Calculated properties

Calculations on In2S3 in P3112 (temperature: 300) with r²SCAN yield a lattice thermal conductivity along the most conductive direction at 300 K (BTE, r2SCAN) of 0.89 W/mK, an isotopically pure average lattice thermal conductivity at 300 K (r2SCAN, BTE) of 0.86 W/mK, a 4ph scattering rate Γ_4ph normalised by the total rate for heat-carrying modes at 300 K (BTE with r2SCAN force constants) of 11.7 %, a phonon mean free path at 50% cumulative lattice thermal conductivity at 300 K (BTE, r2SCAN) of 13.8 nm, a phononic thermal conductivity κph parallel to the crystallographic a axis at 300 K from the BTE at the r2SCAN level of 0.89 W/mK and a κL along b at 300 K (r2SCAN, phonon BTE) of 0.89 W/mK.

With r2SCAN+rVV10, we obtain for MoTe2 in P63/mmc a lattice thermal conductivity along the most conductive direction at 300 K (BTE, r2SCAN) of 26.17 W/mK.

Calculations on Be3TeSe2 in Cmc21 (temperature: 300) with r2SCAN+rVV10 yield a lattice thermal conductivity along the most conductive direction at 300 K (BTE, r2SCAN) of 44.53 W/mK, an isotopically pure average lattice thermal conductivity at 300 K (r2SCAN, BTE) of 67.85 W/mK, a 4ph scattering rate Γ_4ph normalised by the total rate for heat-carrying modes at 300 K (BTE with r2SCAN force constants) of 5.8 %, a phonon mean free path at 50% cumulative lattice thermal conductivity at 300 K (BTE, r2SCAN) of 168.8 nm, a phononic thermal conductivity κph parallel to the crystallographic a axis at 300 K from the BTE at the r2SCAN level of 36.70 W/mK and a κL along b at 300 K (r2SCAN, phonon BTE) of 39.36 W/mK.

Calculations on Pd3SnO8 in P2/m (temperature: 300) with r²SCAN yield a lattice thermal conductivity along the most conductive direction at 300 K (BTE, r2SCAN) of 92.14 W/mK, an isotopically pure average lattice thermal conductivity at 300 K (r2SCAN, BTE) of 44.91 W/mK, a 4ph scattering rate Γ_4ph normalised by the total rate for heat-carrying modes at 300 K (BTE with r2SCAN force constants) of 4.3 %, a phonon mean free path at 50% cumulative lattice thermal conductivity at 300 K (BTE, r2SCAN) of 86.6 nm, a phononic thermal conductivity κph parallel to the crystallographic a axis at 300 K from the BTE at the r2SCAN level of 6.18 W/mK and a κL along b at 300 K (r2SCAN, phonon BTE) of 92.14 W/mK.

With r2SCAN+rVV10, we obtain for CuBe2BSe4 in I-42m (temperature: 300) a lattice thermal conductivity along the most conductive direction at 300 K (BTE, r2SCAN) of 20.90 W/mK, an isotopically pure average lattice thermal conductivity at 300 K (r2SCAN, BTE) of 22.82 W/mK, a 4ph scattering rate Γ_4ph normalised by the total rate for heat-carrying modes at 300 K (BTE with r2SCAN force constants) of 7.3 %, a phonon mean free path at 50% cumulative lattice thermal conductivity at 300 K (BTE, r2SCAN) of 196.7 nm, a phononic thermal conductivity κph parallel to the crystallographic a axis at 300 K from the BTE at the r2SCAN level of 20.64 W/mK and a κL along b at 300 K (r2SCAN, phonon BTE) of 20.64 W/mK.

Calculations on Cs5GeSbAs2 in Pnma with r²SCAN yield a lattice thermal conductivity along the most conductive direction at 300 K (BTE, r2SCAN) of 0.28 W/mK.

With r²SCAN, we obtain for CuBe2GaSe4 in I-42m a lattice thermal conductivity along the most conductive direction at 300 K (BTE, r2SCAN) of 17.82 W/mK.

Calculations on In6TeO12 in R-3 (temperature: 300) with r²SCAN yield a lattice thermal conductivity along the most conductive direction at 300 K (BTE, r2SCAN) of 6.12 W/mK, an isotopically pure average lattice thermal conductivity at 300 K (r2SCAN, BTE) of 5.21 W/mK, a 4ph scattering rate Γ_4ph normalised by the total rate for heat-carrying modes at 300 K (BTE with r2SCAN force constants) of 14.0 %, a phonon mean free path at 50% cumulative lattice thermal conductivity at 300 K (BTE, r2SCAN) of 72.0 nm, a phononic thermal conductivity κph parallel to the crystallographic a axis at 300 K from the BTE at the r2SCAN level of 4.75 W/mK and a κL along b at 300 K (r2SCAN, phonon BTE) of 4.75 W/mK.